Calculated properties

* uncovered (111) face of iridium, C atom (in C10H9Co2O4; bonded to O and Co; one of 2 alike) of reacted dicobalt hexacarbonyl tert-butylacetylene (split into C10H9Co2O4 (on Ir), 2 × CO (on Ir) and H (on Ir)), coverage 0.63 per nm²: PBEsol ΔSCF on r2SCAN+rVV10 geometries (remark: not checked against measurements; other products may be lower) core-level C 1s binding-energy shift (relative to C bonded to O and Co in gaseous CCTBA, a mean over 6 such atoms, after adding the adsorbate-free surface's work function) -1.80 eV
* uncovered (110) face of molybdenum, C atom (bonded to 3 H and N; one of 8 alike) of intact adsorbed Zr(NMe2)4, coverage 0.89 per nm²: r2SCAN ΔSCF on r2SCAN+rVV10 geometries (remark: not checked against measurements) core-level C 1s binding-energy shift (relative to C bonded to 3 H and N in gaseous Zr(NMe2)4, a mean over 8 such atoms, after adding the adsorbate-free surface's work function) -0.61 eV, initial-state part of the C 1s shift (relative to C bonded to 3 H and N in gaseous Zr(NMe2)4, a mean over 8 such atoms, after adding the adsorbate-free surface's work function) 1.88 eV, final-state (screening) part of the C 1s shift (relative to C bonded to 3 H and N in gaseous Zr(NMe2)4, a mean over 8 such atoms, after adding the adsorbate-free surface's work function) -2.49 eV
* hydroxylated hexagonal La$_2$O$_3$(0001) with a surface OH concentration of 10.0 × 10¹⁴ cm⁻², C atom (in CHO2; bonded to H and 2 O) of the adsorbed product of the step OH* + HCOOH → O2CH* + H2O, coverage 0.83 per nm²: r2SCAN ΔSCF on r2SCAN+rVV10 geometries (remark: not checked against measurements; one of several forms of this termination; the surface is metastable, as it has a lower form; the product may have lower forms; a little less sure, as it converged slowly) C 1s core-level binding energy shift ΔE$_B$ referenced to C coordinated by H and 2 O in the free HCOOH molecule -3.17 eV, final-state effect on the C 1s BE shift, referenced to C bonded to H and 2 O in the gas-phase HCOOH molecule -2.09 eV
* bare GaN(10-10), C atom (bonded to 2 H and C, and to Ga of the surface) of intact adsorbed C2H4, coverage 1.01 per nm²: r2SCAN ΔSCF on r2SCAN+rVV10 geometries (remark: not checked against measurements) ΔE$_B$(C 1s) relative to C coordinated by 2 H and one C in C$_2$H$_4$ gas -2.36 eV, initial-state contribution to the C 1s core-level shift relative to C bonded to 2 H and C in gas-phase C$_2$H$_4$ -0.14 eV, C 1s final-state shift vs. C with 2 H and one C as nearest neighbors in C$_2$H$_4$ vapor -2.22 eV